First-principles data

B27 HfB
functional: DFT-r2SCAN
shear modulus: 175 GPa
Young modulus: 407 GPa